Simulation summary

r2SCAN+U predicts that MnCr2VO6 in P1, No. 1 has a mean atomic volume of 10 Å3/atom.